Simulation summary

La2C2As (Cmmm, no. 65) by r2SCAN -> volume 22.9 Å³ per atom
Sr16PaRuTa6O24N8 (P1, no. 1) by r2SCAN -> density 6.56 g/cm³, energy above competing phases 94 meV/atom, cohesive energy 6.15 eV/atom
Cr3Ir2Au2 (P4/mmm, no. 123) by r2SCAN -> bulk modulus 179 GPa
BeCdSi2As4 (I-4, no. 82) by r²SCAN+rVV10 -> shear modulus 46 GPa, Young's modulus 115 GPa
YAg2In (Fm-3m, no. 225) by r2SCAN -> shear modulus 27 GPa, Young's modulus 74 GPa
MnHf3Se7 (R-3, no. 148) by r²SCAN+rVV10 -> bulk modulus 44 GPa
TlGdSe2 (P63/mmc) by HSE06 -> calculated band gap 1.89 eV
LaY5HgN6 (P4/nmm, no. 129) by r2SCAN -> volume 16.5 Å³ per atom
Ta3MoNi2N (Fd-3m), (111) surface, no spin by r2SCAN -> surface energy 2.83 J/m²
BaZnSi (P-6m2, no. 187) by PBEsol -> density 4.98 g/cm³, energy above competing phases -2 meV/atom, states at Fermi level 0.36 per eV per atom
PbCu16Cd8Si8Te7S24 (Cm, no. 8) by r²SCANh -> calculated band gap 1.26 eV
Ba5AgSi2O (I4/mcm) by r²SCAN+rVV10 -> bulk modulus 27 GPa
CdIn2GeN4 (Pmn21, no. 31) by HSE06 -> calculated least direct gap 1.44 eV, calculated band gap with spin-orbit coupling 1.44 eV
tantalum hemicarbide (P63mc, no. 186), (10-11) slab by r2SCAN -> surface energy 3.13 J/m²
Hf5Au10Zn3In2 (I4/mmm, no. 139) by r2SCAN -> volume 18.1 Å³ per atom
SrLaCu2Ge2N2 (P4mm, no. 99) by r2SCAN -> density 6.53 g/cm³, energy above competing phases 11 meV/atom, cohesive energy 4.56 eV/atom, states at Fermi level 0.23 per eV per atom
Bi4TiS8 (F-43m, no. 216) by r2SCAN -> calculated least direct gap 1.72 eV
α-copper metavanadate (P-1, no. 2), (10-1) slab by r²SCAN+U+rVV10 -> surface energy 1.14 J/m²
Ba4ZrO6 (R-3c, no. 167) by r2SCAN -> density 6.05 g/cm³, energy above competing phases 53 meV/atom, cohesive energy 5.91 eV/atom
ZnVF7 (Imma, no. 74) by r²SCAN+rVV10 -> volume 13.5 Å³ per atom
KVN2 (R3, no. 146) by r2SCAN -> bulk modulus 46 GPa
ThTaN3 (R-3c) by r2SCAN -> net moment 0.00 μB per atom
Pd2Cd5 (Ibam, no. 72), slab: large by r2SCAN (remark: +1.03 eV and +1.15 eV on other faces) -> adsorption energy of H less that of CO by r2SCAN 0.85 eV
Ta3W13SnSb (I4mm, no. 107) by r2SCAN -> net moment 0.00 μB per atom